added hydrogen atom in amorphous W36Si14N50, average over structural realizations, fractional occupancy 0.5 at the lowest-energy site, at equilibrium in an ideal H2 atmosphere by PBEsol on rescaled r2SCAN geometries (remark: not checked against measurements; a site's energy may be too low, if the glass itself settled; a learned potential made the glass) → log10 of the gas pressure in bar at 25 °C -12.4, log10 of the gas pressure in bar at 100 °C -8.5, log10 of the gas pressure in bar at 400 °C -1.6